Simulation summary

Q: What does rev-vdW-DF2//r²SCAN+rVV10 give for the reaction APTES → Si(OEt)2(C3H8N)* + OEt* (with further changes of bonds; APTES = (3-aminopropyl)triethoxysilane) on amorphous HfO2 surface with an OH density of 6.7 nm⁻² (1.19 nm² periodic slab model) (remark: not checked against measurements; one patch of a glass that a learned potential made; other bonds change too)?
A: The ΔE_r for forming the adsorbed products from the non-interacting reactants is -2.19 eV.